Calculated properties

Within optB88-vdW//rev-vdW-DF2, the reaction Ru(Me-amd)(CO)2* → Ru(Me-amd)(CO)* + CO* on Ru(0001) (Me-amd: N,N'-dimethylacetamidinate) (remark: the same calculation in rev-vdW-DF2 missed its lab check) is found to have an intrinsic activation energy of the surface step, from the adsorbed reactant of 0.45 eV.

Within optB88-vdW//rev-vdW-DF2, the elementary step CH2C(CH)N* + * → CHC(CH)N* + H* on Mo(111) (remark: the same calculation in rev-vdW-DF2 missed its lab check) is found to have an intrinsic activation energy of the surface step, from the adsorbed reactant of 0.94 eV.

Within RPBE//rev-vdW-DF2, the reaction CC(O)CHCO* → CHC(C)O* + CO* on Rh(211) is found to have an intrinsic activation energy of the surface step, from the adsorbed reactant of 0.19 eV.

the reaction NbCp(CO)* → Nb(CO)* + (Cp)* on Si-terminated NbSi2(10-12) was studied in r²SCAN+rVV10//rev-vdW-DF2 (remark: the same calculation in rev-vdW-DF2 missed its lab check; the surface itself rearranges; the barrier may be too low, as DFT didn't follow the whole path), where its intrinsic activation energy of the surface step, from the adsorbed reactant equals 3.06 eV.